First-principles data

## In7Ga5O18 (Cm)
HSE06 hybrid DFT results
computed minimum vertical gap between the valence and conduction bands: 3.22 eV
computed energy gap including spin-orbit interaction: 3.20 eV

## tetragonal Co8Mn7CrS16 (#81)
HSE06 hybrid DFT results
computed minimum vertical gap between the valence and conduction bands: 1.63 eV

## cubic LuNiAs (#216)
HSE06 hybrid DFT results
computed minimum vertical gap between the valence and conduction bands: 1.41 eV
computed energy gap including spin-orbit interaction: 0.67 eV

## orthorhombic MgAl2SiN4 (#31)
HSE06 hybrid DFT results
computed minimum vertical gap between the valence and conduction bands: 5.81 eV